Relaxed structures from a DFT study of these cases:
- an N vacancy with added 2 F near the interface of SiO2 on the polar faces of Al0.25Ga0.75N
- an N vacancy near the interface of SiO2 on the polar faces of Al0.25Ga0.75N

They can include metastable forms and reference structures, such as a clean host or a free molecule. Learned potentials proposed many of the starting structures, and made any amorphous part.

A periodic cell (Al20F2Ga59H6N74O73Si33, net moment 1 μB), relaxed in r2SCAN:
267
Lattice="11.4786 0 0 -0.4415 11.4701 0 0.8757 -0.6175 24.9292" pbc="T T T"
N 2.326 8.843 0.437
N 8.519 7.179 0.497
N 4.652 11.07 0.576
N 9.432 4.162 0.676
N 6.269 4.903 0.735
N 3.322 5.724 0.713
N 0.186 6.451 0.699
N 5.449 7.942 0.676
N 1.063 3.401 0.837
N 10.785 9.57 0.834
N 7.817 10.335 0.842
N 1.91 0.424 0.857
N 10.406 1.137 0.917
N 7.255 1.913 0.857
N 4.162 2.704 0.94
Ga 10.322 7.719 1.228
Ga 4.122 9.307 1.205
Ga 6.822 0.094 1.339
Ga 3.774 0.857 1.3
Ga 11.183 4.705 1.331
Ga 8.059 5.409 1.251
Ga 1.947 7.039 1.259
Ga 7.247 8.523 1.3
Al 1.082 10.074 1.271
Al 0.625 1.664 1.449
Ga 9.047 2.397 1.393
Ga 2.815 3.982 1.418
Al 5.048 6.183 1.366
Al 9.52 10.862 1.43
Ga 5.938 3.18 1.486
N 8.068 5.461 3.238
N 2.007 7.029 3.246
N 10.309 7.736 3.205
N 7.193 8.495 3.248
N 4.141 9.241 3.209
N 1.138 9.998 3.188
N 6.813 0.103 3.293
N 3.761 0.868 3.275
N 0.664 1.658 3.312
N 9.016 2.419 3.337
N 11.207 4.702 3.276
N 5.04 6.234 3.267
N 9.488 10.808 3.302
N 5.942 3.224 3.398
N 2.841 4.011 3.351
Ga 1.984 0.34 3.869
Ga 10.365 1.137 3.922
Ga 7.249 1.897 3.944
Ga 4.155 2.669 3.934
Ga 1.066 3.448 3.943
Ga 9.429 4.226 3.915
Al 6.351 4.994 3.912
Al 3.296 5.763 3.898
Ga 0.198 6.495 3.865
Ga 8.551 7.236 3.886
Al 5.457 8.003 3.856
Al 2.418 8.777 3.871
Ga 10.824 9.513 3.858
Ga 7.705 10.283 3.894
Ga 4.609 11.034 3.901
N 1.98 0.353 5.818
N 6.357 4.998 5.809
N 3.27 5.774 5.798
N 0.224 6.469 5.834
N 8.562 7.265 5.84
N 5.449 8.048 5.769
N 2.446 8.763 5.796
N 10.826 9.526 5.807
N 7.677 10.318 5.849
N 10.367 1.129 5.858
N 7.238 1.874 5.877
N 4.152 2.668 5.875
N 1.034 3.458 5.875
N 9.483 4.238 5.862
N 4.647 11.03 5.874
Al 6.832 0.113 6.418
Ga 9.031 2.421 6.437
Al 11.226 4.72 6.448
Al 1.964 7.006 6.407
Al 4.177 9.276 6.442
Ga 9.484 10.793 6.433
Ga 3.74 0.86 6.458
Ga 0.666 1.636 6.476
Ga 5.933 3.211 6.471
Ga 2.819 3.981 6.454
Ga 8.115 5.483 6.504
Ga 5.04 6.272 6.502
Ga 10.346 7.757 6.457
Ga 7.21 8.521 6.484
Ga 1.105 10.046 6.466
N 6.885 0.153 8.301
N 11.228 4.692 8.329
N 1.967 6.99 8.289
N 3.729 0.901 8.428
N 0.712 1.581 8.428
N 9.038 2.414 8.358
N 5.9 3.252 8.434
N 2.852 3.935 8.388
N 10.317 7.786 8.403
N 4.219 9.274 8.367
N 1.121 10.112 8.437
N 9.503 10.781 8.372
N 8.063 5.463 8.457
N 5.085 6.282 8.495
N 7.161 8.5 8.456
Al 4.154 2.69 8.936
Ga 4.69 11.1 8.925
Ga 10.359 1.118 8.958
Ga 7.266 1.954 8.974
Ga 1.07 3.411 9.027
Ga 9.46 4.2 9.001
Ga 3.281 5.725 9.04
Ga 0.183 6.491 8.961
Ga 2.422 8.758 8.958
Ga 7.725 10.29 8.957
Al 2.027 0.374 9.072
Al 6.341 4.987 9.12
Ga 8.55 7.257 9.093
Ga 10.833 9.545 9.074
Al 5.439 8.044 9.16
N 4.12 2.728 10.778
N 10.322 1.13 10.867
N 7.296 1.972 10.943
N 9.443 4.127 10.909
N 0.163 6.488 10.859
N 2.358 8.663 10.857
N 7.75 10.28 10.883
N 1.011 3.314 10.975
N 3.214 5.729 10.978
N 8.535 7.253 11.033
N 2.05 0.392 11.068
N 6.321 4.954 11.094
N 10.86 9.58 11.081
N 5.328 8.108 11.173
Ga 6.962 0.167 11.428
Al 9.07 2.408 11.546
Ga 5.846 3.111 11.541
Ga 11.208 4.694 11.499
Al 1.854 6.928 11.482
Ga 9.488 10.834 11.535
Al 0.561 1.554 11.565
Ga 2.749 3.956 11.633
Ga 1.202 10.011 11.62
Ga 3.698 1.181 11.748
Ga 8.17 5.423 11.656
Ga 10.352 7.72 11.739
Ga 7.22 8.537 11.678
Ga 4.948 6.206 11.808
F 4.234 10.856 11.763
Al 3.825 9.111 11.872
O 5.016 1.954 13.053
H 2.828 3.727 13.144
F 1.898 6.988 13.14
O 6.929 -0.035 13.198
O 11.704 0.933 13.168
O 9.314 2.138 13.239
O 2.565 9.565 13.21
O 11.31 5.025 13.262
H 10.445 7.843 13.259
O 8.624 5.223 13.388
O 7.483 8.937 13.44
O 4.932 6.153 13.643
O 9.055 11.049 13.734
Si 10.29 1.08 13.956
Si 7.457 10.436 14.004
Si 10.024 5.194 14.191
Si 5.171 2.303 14.674
O 6.341 3.449 14.772
Si 2.949 9.314 14.809
O 4.217 10.316 14.886
O 3.685 2.729 15.132
Si 4.178 6.387 15.053
O 3.493 7.844 15.053
O 10.05 6.519 15.168
O 10.096 3.981 15.258
O 3.014 5.264 15.286
O 10.64 1.451 15.484
O 6.833 10.497 15.503
O 5.655 1.11 15.63
O 1.132 3.282 15.674
Si 2.668 3.783 15.832
O 7.756 5.511 15.948
O 1.78 9.607 15.876
Si 5.315 10.988 15.859
Si 11.056 2.952 16.011
Si 7.123 4.003 16.105
Si 8.933 6.613 16.315
O 5.149 6.443 16.388
O 8.573 8.201 16.55
O 8.142 2.911 16.735
O 10.821 9.653 16.68
O 5.965 4.146 17.239
Si 0.869 9.416 17.209
O 4.867 10.58 17.348
O 2.971 3.751 17.399
Si 9.381 9.347 17.38
O 10.635 3.015 17.584
O 8.474 10.669 17.65
Si 5.62 5.652 17.738
O 9.482 6.143 17.769
O 1.012 7.956 17.943
Si 9.079 2.895 18.076
O 1.323 10.562 18.283
O 6.936 6.192 18.564
Si 3.095 4.583 18.759
O 4.394 5.557 18.778
Si 5.309 -0.425 18.899
O 8.913 1.52 18.886
O 1.804 5.545 18.922
O 9.815 8.883 18.876
Si 8.399 0.003 18.984
Si 8.459 5.71 18.954
O 4.381 0.899 19.078
O 8.602 4.096 19.066
O 6.82 0.011 19.193
Si 1.372 7.062 19.271
Si 1.6 -0.393 19.825
O 3.271 3.412 19.844
O 4.394 9.763 19.787
O 2.63 7.778 19.991
O 2.045 1.14 20.076
Si 3.52 1.841 20.102
Si 9.881 9.81 20.216
O 11.099 10.865 20.241
O 8.942 6.412 20.322
O 11.598 6.883 20.304
O 8.557 10.718 20.29
Si 3.24 9.09 20.709
O 2.059 10.189 20.829
Si 10.202 7.094 21.079
O 10.007 8.681 21.342
O 4.368 1.889 21.475
O 5.812 -0.257 22.073
O 3.655 8.653 22.225
Si 5.278 1.164 22.574
O 10.142 6.451 22.597
O 6.173 8.64 23.141
O 5.372 4.179 23.23
O 1.57 7.322 23.242
O 6.481 1.94 23.345
O 11.518 4.266 23.274
O 2.779 4.713 23.335
O 10.224 1.912 23.377
O 8.811 4.103 23.372
O 7.427 6.253 23.394
O 1.58 0.883 23.482
O 4.712 6.61 23.529
Si 2.722 8.384 23.543
Ga 6.048 10.378 23.512
O 8.235 -0.561 23.561
O 8.752 8.327 23.588
O 10.368 10.347 23.602
O 4.16 0.668 23.722
Ga 7.048 3.721 23.713
Ga 1.212 5.578 23.672
Si 8.982 6.741 23.692
O 2.039 9.872 23.67
Si 10.24 3.46 23.787
Si 4.231 5.079 23.84
Si 6.18 7.242 23.827
Ga 11.314 0.591 23.864
Si 2.751 -0.045 24.026
Si 8.897 9.859 23.997
H 1.967 2.774 24.741
H 11.605 9.042 24.742
H 8.095 1.267 24.76
H 5.125 2.129 24.855

A periodic cell (Al20F2Ga59H6N74O73Si33, charge -2, net moment 1 μB), relaxed in r2SCAN:
267
Lattice="11.4786 0 0 -0.4415 11.4701 0 0.8757 -0.6175 24.9292" pbc="T T T"
N 2.296 8.829 0.414
N 8.486 7.165 0.482
N 9.4 4.143 0.646
N 4.618 11.048 0.553
N 6.24 4.879 0.711
N 3.295 5.702 0.681
N 0.157 6.431 0.664
N 5.418 7.918 0.652
N 1.871 0.399 0.835
N 7.223 1.89 0.834
N 1.031 3.376 0.813
N 10.75 9.545 0.814
N 7.779 10.315 0.82
N 10.373 1.12 0.9
N 4.129 2.679 0.916
Ga 8.029 5.388 1.24
Ga 1.918 7.015 1.242
Ga 10.291 7.694 1.219
Ga 4.091 9.284 1.196
Ga 6.785 0.072 1.332
Ga 3.737 0.831 1.287
Ga 11.154 4.683 1.312
Ga 7.212 8.503 1.296
Al 1.047 10.049 1.261
Al 0.592 1.64 1.441
Ga 9.011 2.379 1.383
Ga 2.784 3.957 1.398
Al 5.018 6.158 1.351
Al 9.485 10.838 1.413
Ga 5.905 3.154 1.47
N 3.726 0.83 3.246
N 11.172 4.666 3.247
N 8.035 5.423 3.213
N 5.007 6.195 3.243
N 1.974 6.988 3.217
N 10.276 7.695 3.183
N 7.158 8.459 3.23
N 4.108 9.202 3.18
N 1.104 9.957 3.167
N 6.775 0.067 3.269
N 0.629 1.62 3.294
N 8.978 2.384 3.315
N 2.807 3.973 3.322
N 9.45 10.77 3.276
N 5.906 3.186 3.373
Ga 10.785 9.475 3.849
Ga 1.953 0.301 3.866
Ga 10.326 1.098 3.912
Ga 7.21 1.857 3.941
Ga 4.12 2.627 3.927
Ga 1.033 3.413 3.931
Ga 9.397 4.187 3.91
Al 6.318 4.951 3.904
Al 3.263 5.72 3.887
Ga 0.166 6.454 3.861
Ga 8.517 7.195 3.877
Al 5.42 7.964 3.851
Al 2.387 8.734 3.861
Ga 7.665 10.25 3.894
Ga 4.571 10.995 3.896
N 5.41 7.995 5.748
N 1.946 0.299 5.796
N 10.322 1.076 5.833
N 0.996 3.411 5.849
N 9.451 4.187 5.842
N 6.328 4.941 5.786
N 3.233 5.715 5.774
N 0.193 6.413 5.816
N 8.529 7.207 5.815
N 2.419 8.703 5.769
N 10.781 9.471 5.783
N 7.631 10.271 5.832
N 4.603 10.974 5.839
N 7.196 1.818 5.858
N 4.114 2.61 5.851
Al 6.77 0.059 6.436
Ga 8.986 2.369 6.436
Al 1.938 6.949 6.407
Ga 1.072 9.981 6.443
Ga 9.438 10.741 6.432
Ga 3.712 0.798 6.484
Ga 0.624 1.585 6.455
Ga 5.892 3.154 6.479
Ga 2.784 3.92 6.456
Al 11.191 4.662 6.455
Ga 8.081 5.427 6.51
Ga 5.006 6.21 6.494
Ga 10.311 7.698 6.453
Ga 7.174 8.463 6.472
Al 4.148 9.231 6.46
N 6.799 0.089 8.291
N 8.994 2.357 8.34
N 11.191 4.621 8.329
N 1.941 6.919 8.278
N 3.683 0.832 8.415
N 0.655 1.523 8.379
N 5.858 3.183 8.416
N 2.809 3.862 8.374
N 8.037 5.397 8.449
N 10.285 7.705 8.384
N 7.132 8.423 8.416
N 4.197 9.208 8.359
N 1.087 10.018 8.381
N 9.45 10.714 8.361
N 5.053 6.191 8.455
Ga 10.315 1.067 8.941
Ga 7.634 10.235 8.935
Al 1.961 0.293 9.023
Ga 7.222 1.871 8.993
Al 4.111 2.616 8.96
Ga 1.035 3.331 9.043
Ga 9.422 4.127 9.032
Ga 3.255 5.644 9.046
Ga 0.161 6.419 8.968
Ga 2.415 8.693 8.962
Ga 10.807 9.468 9.041
Al 6.314 4.908 9.12
Ga 8.513 7.198 9.102
Al 5.412 7.95 9.137
Ga 4.64 11.038 9.149
N 10.278 1.059 10.847
N 4.08 2.644 10.79
N 7.627 10.228 10.842
N 1.925 0.279 10.913
N 7.263 1.882 10.91
N 9.414 4.043 10.943
N 0.157 6.412 10.861
N 2.368 8.595 10.86
N 0.974 3.218 10.981
N 3.194 5.624 10.973
N 8.512 7.202 11.035
N 10.819 9.495 11.027
N 6.327 4.877 11.068
N 5.337 7.92 11.074
Ga 9.402 10.744 11.327
Ga 6.696 0.069 11.449
Ga 3.785 0.862 11.531
Ga 11.191 4.605 11.519
Al 1.857 6.846 11.481
Al 0.539 1.431 11.555
Al 9.007 2.292 11.587
Ga 5.834 3.039 11.55
Ga 2.751 3.812 11.649
Ga 1.189 9.963 11.602
Ga 8.154 5.367 11.669
Ga 10.327 7.667 11.714
Ga 7.164 8.504 11.691
Ga 4.954 6.101 11.767
Al 3.872 8.943 11.906
F 4.985 9.98 12.638
O 5.305 2.268 13.136
F 2.024 6.981 13.135
O 7.272 0.206 13.151
O 11.713 0.786 13.159
H 2.735 3.757 13.177
H 10.497 7.807 13.225
O 2.464 9.606 13.171
O 9.448 2.132 13.26
O 11.339 5.047 13.264
O 8.664 5.308 13.411
O 7.6 9.047 13.389
O 4.997 6.176 13.624
Si 10.359 1.045 14.035
Si 7.518 10.529 14.033
Si 10.067 5.269 14.2
O 9.095 11.081 14.19
Si 5.329 2.53 14.707
Si 2.928 9.45 14.749
O 6.481 3.669 14.906
O 3.752 8.077 14.905
Si 4.279 6.547 15.02
O 3.932 10.68 15.006
O 3.839 2.981 15.174
O 10.133 6.609 15.176
O 10.146 4.091 15.311
O 3.054 5.508 15.34
O 6.644 10.472 15.419
O 10.838 1.581 15.496
O 5.75 1.286 15.658
O 1.23 3.488 15.701
Si 5.674 -0.316 15.832
Si 2.77 3.99 15.833
O 1.753 9.476 15.86
Si 11.168 3.083 16.018
O 7.857 5.657 16.048
Si 7.236 4.152 16.227
Si 9.042 6.752 16.337
O 5.227 6.572 16.393
O 8.644 8.334 16.536
O 8.239 3.031 16.822
O 10.864 9.801 16.75
Si 0.902 9.455 17.221
O 3.061 3.936 17.413
O 6.087 4.302 17.374
Si 9.405 9.488 17.386
O 4.909 10.717 17.361
O 10.75 3.128 17.611
O 8.492 10.809 17.658
Si 5.697 5.822 17.767
O 9.584 6.324 17.815
O 0.979 8.008 17.994
Si 9.204 3.025 18.126
O 1.443 10.594 18.276
O 7.014 6.372 18.602
Si 3.191 4.725 18.785
O 4.462 5.739 18.811
Si 5.375 -0.317 18.901
O 9.007 1.653 18.95
O 9.79 8.986 18.89
Si 8.459 0.142 19.009
O 1.877 5.643 19.015
Si 8.536 5.864 18.968
O 4.447 1.005 19.1
O 8.725 4.252 19.094
O 6.88 0.136 19.235
Si 1.399 7.153 19.318
Si 1.677 -0.295 19.786
O 4.465 9.858 19.792
O 3.386 3.528 19.85
O 2.071 1.264 19.986
O 2.636 7.934 20.001
Si 3.558 1.944 20.086
Si 9.93 9.906 20.219
O 11.18 10.925 20.203
O 8.633 10.851 20.313
O 8.974 6.546 20.363
O 11.641 6.951 20.364
Si 3.295 9.22 20.719
O 2.161 10.371 20.847
Si 10.243 7.191 21.12
O 10.074 8.785 21.359
O 4.327 1.924 21.507
O 5.794 -0.248 22.061
O 3.666 8.727 22.235
Si 5.242 1.161 22.574
O 10.168 6.504 22.621
O 6.161 8.629 23.121
O 5.363 4.192 23.19
O 11.49 4.258 23.242
O 1.594 7.296 23.188
O 10.203 1.904 23.341
O 8.787 4.093 23.334
O 2.76 4.693 23.303
O 6.441 1.935 23.352
O 7.413 6.247 23.371
O 8.2 -0.569 23.538
O 1.547 0.869 23.457
O 4.684 6.606 23.498
Si 2.71 8.383 23.525
Ga 6.012 10.365 23.502
Ga 1.193 5.565 23.644
O 8.72 8.327 23.555
O 10.333 10.345 23.602
O 4.125 0.63 23.705
Ga 7.026 3.715 23.702
Si 8.964 6.746 23.683
O 1.973 9.848 23.653
Si 10.213 3.45 23.761
Si 4.209 5.07 23.812
Si 6.157 7.23 23.806
Ga 11.284 0.586 23.858
Si 2.708 -0.071 24.007
Si 8.859 9.855 23.984
H 8.062 1.24 24.738
H 1.934 2.742 24.717
H 11.574 9.018 24.722
H 5.102 2.104 24.833

A periodic cell (Al20F2Ga59H6N74O73Si33, charge -1), relaxed in r2SCAN:
267
Lattice="11.4786 0 0 -0.4415 11.4701 0 0.8757 -0.6175 24.9292" pbc="T T T"
N 2.28 8.839 0.427
N 8.472 7.178 0.489
N 4.604 11.058 0.561
N 9.381 4.155 0.659
N 6.224 4.894 0.723
N 3.279 5.718 0.69
N 0.138 6.445 0.674
N 5.406 7.931 0.661
N 1.853 0.411 0.849
N 7.205 1.901 0.846
N 1.012 3.391 0.819
N 10.729 9.558 0.824
N 7.762 10.323 0.824
N 10.352 1.131 0.908
N 4.112 2.695 0.929
Ga 8.012 5.403 1.245
Ga 1.9 7.028 1.244
Ga 10.272 7.707 1.222
Ga 4.076 9.295 1.198
Ga 6.77 0.082 1.333
Ga 3.722 0.844 1.284
Ga 11.133 4.698 1.314
Ga 7.197 8.515 1.301
Al 1.026 10.06 1.262
Al 0.57 1.655 1.439
Ga 8.992 2.391 1.388
Ga 2.764 3.975 1.397
Al 5.002 6.174 1.356
Al 9.464 10.851 1.419
Ga 5.89 3.168 1.477
N 8.015 5.443 3.225
N 1.952 7.006 3.225
N 10.253 7.712 3.193
N 7.137 8.479 3.244
N 4.088 9.219 3.193
N 1.078 9.972 3.173
N 6.754 0.082 3.279
N 3.705 0.849 3.254
N 0.601 1.641 3.297
N 8.953 2.401 3.327
N 2.785 3.995 3.325
N 11.147 4.685 3.255
N 4.989 6.215 3.253
N 9.422 10.787 3.288
N 5.891 3.204 3.384
Ga 1.924 0.319 3.846
Ga 10.758 9.491 3.848
Ga 10.299 1.116 3.912
Ga 7.187 1.869 3.947
Ga 4.1 2.654 3.914
Ga 1.01 3.434 3.923
Ga 9.373 4.205 3.912
Al 6.299 4.972 3.908
Al 3.243 5.743 3.885
Ga 0.144 6.473 3.859
Ga 8.494 7.215 3.885
Al 5.402 7.983 3.858
Al 2.365 8.752 3.858
Ga 7.639 10.267 3.905
Ga 4.55 11.013 3.896
N 1.905 0.319 5.781
N 10.287 1.095 5.84
N 4.094 2.651 5.844
N 0.972 3.436 5.846
N 6.306 4.967 5.798
N 3.215 5.746 5.778
N 0.168 6.435 5.822
N 8.5 7.233 5.833
N 5.39 8.019 5.766
N 2.394 8.725 5.773
N 10.748 9.491 5.79
N 7.168 1.828 5.877
N 9.424 4.205 5.853
N 7.597 10.295 5.858
N 4.572 11.001 5.855
Ga 3.666 0.842 6.424
Ga 0.59 1.612 6.432
Ga 8.956 2.389 6.44
Ga 2.758 3.955 6.438
Al 11.166 4.685 6.45
Al 1.912 6.971 6.402
Ga 1.042 9.998 6.42
Ga 9.407 10.761 6.438
Al 6.737 0.077 6.461
Ga 5.877 3.179 6.468
Ga 8.059 5.45 6.514
Ga 4.985 6.236 6.502
Ga 10.285 7.716 6.452
Ga 7.15 8.489 6.495
Al 4.12 9.251 6.453
N 11.17 4.643 8.328
N 1.919 6.945 8.278
N 6.736 0.097 8.351
N 3.599 0.913 8.351
N 0.609 1.555 8.362
N 8.953 2.372 8.353
N 5.852 3.209 8.417
N 2.783 3.914 8.363
N 10.26 7.723 8.391
N 4.169 9.238 8.37
N 1.053 10.035 8.367
N 9.412 10.735 8.378
N 8.019 5.422 8.461
N 5.037 6.226 8.481
N 7.11 8.457 8.459
Ga 10.285 1.09 8.933
Al 4.093 2.691 8.902
Al 1.891 0.316 8.952
Ga 7.191 1.887 9.017
Ga 1.018 3.358 9.026
Ga 9.404 4.148 9.024
Ga 0.141 6.44 8.965
Ga 2.378 8.71 8.953
Ga 10.777 9.482 9.031
Ga 7.611 10.261 8.984
Ga 4.522 11.079 9.039
Al 6.301 4.931 9.13
Ga 3.233 5.682 9.054
Ga 8.495 7.216 9.115
Al 5.393 7.982 9.165
N 10.307 1.081 10.837
N 4.09 2.656 10.753
N 1.958 0.287 10.879
N 9.422 4.063 10.936
N 0.155 6.431 10.859
N 2.372 8.607 10.853
N 7.661 10.259 10.916
Ga 3.846 0.783 10.977
N 7.279 1.889 10.957
N 0.987 3.231 10.969
N 3.191 5.637 10.986
N 10.836 9.503 11.026
N 6.32 4.875 11.08
N 8.507 7.215 11.055
N 5.335 7.968 11.141
Ga 9.467 10.771 11.366
Al 0.573 1.451 11.543
Ga 11.204 4.623 11.504
Al 1.855 6.861 11.493
Al 9.061 2.33 11.586
Ga 5.816 3.042 11.59
Ga 2.755 3.81 11.65
Ga 1.198 9.966 11.569
Ga 6.947 0.15 11.659
Ga 8.152 5.371 11.683
Ga 10.334 7.668 11.727
Ga 7.184 8.503 11.732
Ga 4.948 6.109 11.787
Al 3.876 9.009 11.886
F 4.864 10.418 12.171
O 11.741 0.736 13.119
O 5.305 2.147 13.117
F 1.958 7.015 13.147
H 2.787 3.726 13.172
H 10.467 7.83 13.24
O 2.585 9.615 13.159
O 9.46 2.057 13.252
O 11.367 5.025 13.251
O 7.249 0.187 13.393
O 8.693 5.268 13.407
O 7.481 9.017 13.465
O 5.037 6.088 13.629
Si 10.398 0.986 14.019
O 9.161 10.989 14.131
Si 10.098 5.224 14.198
Si 7.561 10.47 14.164
Si 5.352 2.453 14.693
Si 3.025 9.403 14.748
O 6.513 3.593 14.869
O 3.782 7.996 14.862
O 4.129 10.557 14.926
Si 4.313 6.473 15.02
O 3.866 2.924 15.154
O 10.17 6.556 15.174
O 10.181 4.02 15.277
O 3.08 5.444 15.327
O 10.872 1.514 15.476
O 6.765 10.445 15.592
O 5.769 1.236 15.681
O 1.26 3.419 15.683
Si 2.798 3.927 15.829
Si 5.746 -0.363 15.885
O 1.864 9.49 15.864
Si 11.197 3.022 16.006
O 7.89 5.605 16.023
Si 7.261 4.098 16.196
Si 9.074 6.701 16.334
O 5.26 6.527 16.383
O 8.703 8.291 16.527
O 10.939 9.73 16.712
O 8.267 2.985 16.801
Si 0.978 9.427 17.214
O 6.106 4.25 17.335
O 3.084 3.884 17.407
Si 9.488 9.435 17.378
O 4.842 10.684 17.376
O 10.773 3.069 17.591
O 8.602 10.773 17.645
Si 5.731 5.768 17.755
O 9.614 6.268 17.806
O 1.06 7.982 17.986
Si 9.226 2.975 18.113
O 1.476 10.579 18.269
O 7.049 6.313 18.584
Si 3.216 4.688 18.774
O 4.493 5.693 18.792
Si 5.393 -0.36 18.923
O 9.025 1.606 18.938
O 9.872 8.939 18.881
Si 8.507 0.085 18.985
O 1.909 5.613 19
Si 8.569 5.813 18.964
O 8.756 4.201 19.085
O 6.924 0.049 19.167
O 4.505 0.981 19.158
Si 1.438 7.121 19.323
Si 1.701 -0.315 19.781
O 3.412 3.504 19.848
O 4.492 9.82 19.818
O 2.096 1.243 19.976
O 2.666 7.893 20.033
Si 3.578 1.924 20.106
Si 9.972 9.868 20.212
O 11.203 10.909 20.194
O 8.658 10.791 20.296
O 9.007 6.506 20.352
O 11.668 6.915 20.357
Si 3.311 9.194 20.738
O 2.175 10.345 20.843
Si 10.27 7.159 21.117
O 10.111 8.754 21.356
O 4.303 1.933 21.548
O 5.793 -0.23 22.063
O 3.666 8.734 22.267
Si 5.233 1.168 22.597
O 10.168 6.492 22.628
O 6.164 8.638 23.127
O 5.35 4.201 23.201
O 1.578 7.306 23.2
O 8.775 4.106 23.346
O 11.484 4.255 23.261
O 2.747 4.706 23.313
O 6.428 1.944 23.38
O 10.181 1.911 23.356
O 7.407 6.258 23.379
O 8.19 -0.557 23.548
O 1.538 0.882 23.472
O 4.677 6.617 23.509
Si 2.693 8.392 23.54
Ga 6.003 10.373 23.501
Ga 1.178 5.573 23.649
O 8.727 8.335 23.551
O 10.323 10.355 23.605
O 4.122 0.618 23.728
Ga 7.014 3.728 23.71
Si 8.96 6.753 23.683
O 1.953 9.855 23.668
Si 10.198 3.457 23.771
Si 4.198 5.083 23.817
Si 6.15 7.239 23.812
Ga 11.27 0.596 23.861
Si 2.694 -0.064 24.019
Si 8.85 9.863 23.984
H 8.042 1.253 24.75
H 1.913 2.76 24.723
H 11.551 9.033 24.732
H 5.092 2.124 24.846
